Simulation summary

Crystal & Functional & Remark & Result \\
\hline
β-Al₁.₂₅In₀.₂₅Ga₀.₅O₃/β-Ga₂O₃ heterojunction on a (010) β-AlGaO₃ substrate & a dielectric-dependent hybrid + SOC & this method failed a lab check: barrier for holes & valence-band edge of the first layer above that of the second layer -0.126 eV \\
P-3m1 Pr2O3(0001) on P63/mmc MoTe2(0001) & r2SCAN+rVV10 & - & ideal work of separation 0.397 J m⁻²; d_min (film–substrate) 3.22 Å; interfacial dipole energy -0.126 eV \\
P-4m2 InGaAs2(112) [zincblende (110)] on I4/mmm CaO2(001) & r2SCAN+rVV10 with HSE06 band edges & - & valence-band edge of the film above that of the substrate 1.17 eV; conduction-band edge of the film above that of the substrate -3.38 eV \\
bilayer with MgCl₂ on top of ZrNBr & HSE06 with r2SCAN's spin-orbit shift & - & computed E_g(bottom layer) 2.58 eV; computed E_g(top layer) 7.44 eV \\
TmTl(110)/HoMg(110) & r2SCAN+rVV10 & - & ideal work of separation 2.32 J m⁻²; d_min (film–substrate) 3.16 Å; work function of the film minus that of the substrate 0.0643 eV \\
LaOS(201)/hexagonal MoTe₂(0001) stack, coincidence cell 2 & r2SCAN+rVV10 with HSE06 band edges & - & valence-band edge of the film above that of the substrate 0.351 eV; conduction-band edge of the film above that of the substrate 1.66 eV \\
Ibam Ba2ZnBi2(010) on Fm-3m Rb2SnCl6(100) & r2SCAN+rVV10 & - & ideal work of separation 0.306 J m⁻²; d_min (film–substrate) 3.40 Å; interfacial dipole energy -0.126 eV \\
Bi(011̄2)/P(010) & r2SCAN+rVV10 & - & d_min (film–substrate) 3.45 Å; interfacial dipole energy -0.404 eV \\